Computed values

Li3V3S5Se (Cm), +0.75% biaxial strain in the (001) plane by PET-OMAD-S (machine-learned potential) -> energy relative to the unstrained cell 0.785 meV/atom, mean in-plane stress, positive in tension 1.129 GPa
Rb2AgInCl6 double perovskite, -1.5% (001) biaxial strain, out-of-plane dimension fixed by r2SCAN -> energy relative to the unstrained cell 3.600 meV/atom, mean in-plane stress, positive in tension -1.257 GPa
GeSi2N4 (P21/m, #11), (001) plane strained biaxially by +2% by PET-OMat-S (machine-learned potential) -> energy relative to the unstrained cell 10.93 meV/atom, mean in-plane stress, positive in tension 7.579 GPa
HfZrSi2O8 (I-4m2), +2.4% uniaxial strain along [100], other dimensions held by PET-MAD-S 1.6 (machine-learned potential) -> energy relative to the unstrained cell 7.529 meV/atom, uniaxial stress, positive in tension 8.851 GPa